Formula  System  Functional  Mean Bader charge of N [e]
Zn-Ge co-doped wurtzite GaN with 16.7% Zn and 16.7% Ge on the cation sites  stress-free, one quasi-random Ga32Zn8Ge8N48 cell  r2SCAN+rVV10  -1.65
Mg-Zr co-doped wurtzite AlN with 16.7% Mg and 16.7% Zr on the cation sites  (0001) film at -1% biaxial strain, one quasi-random Al32Mg8Zr8N48 cell  r2SCAN+rVV10  -2.33